First-principles data

Sc$_{3}$Co$_{2}$Ge$_{3}$ [Cmcm, orthorhombic] by r²SCAN -> occupation n_4p per Ge atom 3.3, occupied Ge 4p band center relative to the Fermi level -3.19 eV
V$_{3}$MoS$_{6}$ [P6$_{3}$22, hexagonal] by r²SCAN -> occupation n_4d per Mo atom 5.2, occupied Mo 4d band center relative to the Fermi level -3.12 eV, occupation n_3d per V atom 3.9, occupied V 3d band center relative to the Fermi level -2.78 eV, occupation n_3p per S atom 4.4, occupied S 3p band center relative to the Fermi level -4.62 eV
SrCa$_{12}$Zn$_{6}$ [Im-3, cubic] by r²SCAN -> occupation n_3d per Zn atom 10, occupied Zn 3d band center relative to the Fermi level -7.44 eV
Rb3KAu6S5 [P31m] by r2SCAN+rVV10 -> occupation n_3p per S atom 4.8, sulfur 3p band centre (filled states only, valence band top at zero) -2.65 eV